Computed values

Crystal  Space group  System  Functional  Result
TiV<sub>4</sub>O<sub>12</sub>  R-3  -  HSE  calculated E<sub>gap</sub> 3.05 eV
CsCdZn3Ga3Al2Te3Se9  P1  -  r2SCAN+rVV10  signed distance to the hull of all other phases (positive above) 11 meV atom⁻¹
Ti<sub>2</sub>Ta<sub>2</sub>O<sub>9</sub>  C2/c  -  r²SCAN  total magnetic moment per atom 0.00 Bohr magnetons per atom
La2Ti3O9  I23  (111) surface  r²SCAN  γ<sub>surf</sub> 0.91 J m⁻²
InSbSe<sub>3</sub>  Pnma  (001) surface plane  r2SCAN+rVV10  electron affinity χ from a semilocal functional 4.58 eV; depth of the valence band maximum below the vacuum level in semilocal DFT 5.72 eV
Na<sub>5</sub>SbO<sub>5</sub>  C2/c  -  r²SCAN  shear elastic modulus 24 GPa; Young's modulus 62 GPa
half-Heusler HfPtGe  -  -  r²SCAN  shear elastic modulus 68 GPa; Young's modulus 179 GPa
Zr10NiSnSb4  I422  -  r²SCAN  average vacancy-set energy 1.86 eV
ZrWMo  Imma  -  r²SCAN  enthalpy of formation -0.13 eV atom⁻¹
Tl<sub>3</sub>LuIn<sub>2</sub>Se<sub>6</sub>  C2/m  -  r2SCAN+rVV10  total magnetic moment per atom 0.00 Bohr magnetons per atom
MgCd<sub>3</sub>Te<sub>4</sub>  I-42m  (102) surface plane  the study of adsorption in HSE06 (starting from r2SCAN's structures)  O adsorption energy (HSE06) 1.57 eV; S adsorption energy (HSE06) 0.55 eV; ΔΔE_ads(O − S) from HSE06 hybrid DFT 1.01 eV
HgZnTe2  I-42d  -  HSE  calculated E<sub>gap</sub> 1.05 eV